Task: estimate the BEEF-vdW on rescaled rev-vdW-DF2 geometries result for Ru substituting for one Si atom at a depth of 3.3 Å in Ni/Si-terminated NiSi(010) (b < a < c setting) (remark: the same calculation in rev-vdW-DF2 missed its lab check on pure metals).
Answer: substitution energy (Ru taken from solid Ru, Si returned to solid Si) 1.37 eV and segregation energy (from the like site 5.0 Å deep, negative if this site is favored) -1.14 eV

Task: estimate the BEEF-vdW on rescaled rev-vdW-DF2 geometries result for the Si-terminated hexagonal MoSi₂(101̄1) surface with one Si atom of its top plane replaced by Sn (remark: the same calculation in rev-vdW-DF2 missed its lab check on pure metals).
Answer: substitution energy (Sn taken from solid α-Sn, Si returned to solid Si) -0.46 eV and segregation energy (from the like site 4.5 Å deep, negative if this site is favored) -2.66 eV